Compound  Space group  System  Method  Remark  Result
am-InGaZnO₄  -  In atom (with a share of the trapped electrons; neighbours O at 2.21, 2.25, 2.26 and 2.28 Å; nearest metal In at 2.83 Å; 1.59 Å from the defect) at an O vacancy with one H 3.5 Å away (charge -1; as H on metal; the missing O was bonded to 3 In and 1 Ga; the metals nearest to the vacant site are In at 1.6 Å, In at 1.8 Å, In at 2.2 Å, Zn at 3.5 Å and Ga at 3.6 Å)  r2SCAN ΔSCF  not checked against measurements; a learned potential made the glass; metals trap two of the electrons, and in HSE06 such forms are almost never as stable as charge +1; without the cell's charged background, about 0.2 eV higher per unit of positive charge  ΔBE(In 3d) relative to the In mean in the defect-free film -0.11 eV
fluorine-on-oxygen substitutional defect in amorphous indium-gallium-zinc oxide (In:Ga:Zn molar ratio of 3:2:1)  -  Fermi level at Ec, reference states 1/2 F₂ and 1/2 O₂, first shell of the O site before defect formation: Ga 1.87 Å, Zn 2.04 Å, Zn 2.09 Å, In 2.10 Å  DD-PBE0  a learned potential made the glass; not checked against measurements; one site in one model; includes a lasting rearrangement of the glass  ΔEf (charge +1) -0.44 eV
the reaction acac* + HCOOH* → Hacac* + HCOO* on Ir(100)  -  Hacac: acetylacetone (enol), acac: acetylacetonate  RPBE//rev-vdW-DF2  not checked against measurements  ΔE_rxn (species adsorbed separately) -0.46 eV
SiHCl₂(ads) on CoSi(100) (Co/Si-terminated, precovered with Cp at 1.9 × 10¹⁴ cm⁻²)  -  supercell area of 1.56 nm²  rev-vdW-DF2  this method missed its lab check on clean surfaces; the clean surface's cell may differ in width  coverage-induced change in adsorption energy from the clean surface (positive if weaker) -0.10 eV
the aqueous cleavage of the Hf-O bond of Hf(OH)3-OHf(OH)3 (a cluster model of HfO2) by H3PO4  -  6 further explicit waters, etchant at 1 mol/L, a path on which the metal first binds the new group  LC-ωPBE-D3(BJ)/SMD//B3LYP-D4  this method missed its lab check; no saddle was found, so a constrained structure stands in for it; includes the metal's uptake of water; the metal may hold too few waters; forms with a further bridge, which can be much lower, were left out  Gibbs free energy of TS2 (Hf–O bond cleavage) relative to the separated reactants at 25 °C -118.0 kJ mol⁻¹
added sulfur atom in amorphous MoN  -  in one cell, at the most stable site, with nearby atoms Mo 2.32, Mo 2.41, Mo 2.53, Mo 2.58, N 2.63, N 2.64 Å away, without zero-point energy  RPBE on rescaled r2SCAN geometries  not checked against measurements; a cell of the glass isn't fully settled; a most stable site has a host atom moved to another place, and a lower one may have been missed; a learned potential made the glass  energy of solution per solute atom at the most favorable site with respect to gas-phase triplet S₂ -1.05 eV
Cu(111) (clean surface)  -  N atom (bonded to 3 C and Al) of intact adsorbed AlH3(NMe3), surface concentration Γ = 1.14 nm⁻²  r2SCAN ΔSCF on r2SCAN+rVV10 geometries  not checked against measurements; at best metastable, as a reacted form is lower; the hole is probably overscreened in this small cell  core-level N 1s binding-energy shift (relative to N bonded to 3 C and Al in gaseous AlH3(NMe3), after adding the adsorbate-free surface's work function) -0.29 eV; final-state (screening) part of the N 1s shift (relative to N bonded to 3 C and Al in gaseous AlH3(NMe3), after adding the adsorbate-free surface's work function) -1.73 eV
near-interfacial V_O center in the SiO₂ (amorphous)/β-Ga₂O₃(2̄01) stack  -  6.1 Å into the β-Ga₂O₃ layer from interface 1, site with 4 gallium neighbours  TASK  one site in one model; a metastable level in HSE06; not converged with the cell's size; the same calculation in HSE06 missed its lab check  (+2/+1) charge-state transition level above the valence-band edge of β-Ga₂O₃ 3.32 eV
amorphous mixed oxide of indium, gallium and zinc in the atomic proportions 4:1:1  -  H on metal at an O vacancy holding one H (charge +1)  LAK on r2SCAN geometries  such values missed their lab check, which had only other elements; a learned potential made the glass; some sites include a lasting rearrangement of the glass  unsigned quadrupolar coupling C_Q of the ²H nucleus, average of 21 sites 0.044 MHz; lower end of the range of ²H C_Q magnitudes at 21 sites 0.016 MHz; maximum magnitude of the ²H quadrupolar coupling constant C_Q over 21 sites 0.080 MHz; 1σ scatter of absolute ²H C_Q values over 21 sites 0.018 MHz; average of abs(C_Q) for hydrogen-2 over the 11 sites where it is bound to 2 In 0.044 MHz; mean abs(C_Q) of ²H over 3 sites coordinated by 1 In and 1 Ga 0.062 MHz
planar-constrained hexagonal h-AlN with 16.7% of the cations replaced by Ca and 16.7% by Zr  -  on a wurtzite-phase (0001) template at +1% epitaxial strain, single quasirandom Al₃₂Ca₈Zr₈N₄₈ supercell  r2SCAN+rVV10  -  ECN of N 3.4; average length of bonds to N 1.928 Å
4H-SiC  -  Si_C-Hᵢ complex, h configuration on the C sublattice, M(q = +1) = 0 μ_B, M(q = 0) = 1 μ_B, with the q = +1 state metastable  DFT-r2SCAN  one charge is never the lowest (negative U); one vibration describes it poorly; from an extrapolated curve; such values missed their lab check  Huang–Rhys factor S for relaxation in charge state 0 from the geometry of charge state +1 16
rhombohedral BaTiO3  R3m  vanadium (V, which isn't a vacancy) on Ti's site  G0W0@r2SCAN + r2SCAN relaxation energies  less sure for a partly filled d or f shell; the host's gap is unsure; not converged with the cell's size; not checked against measurements  transition level ε(+1/0) measured from the VBM 2.45 eV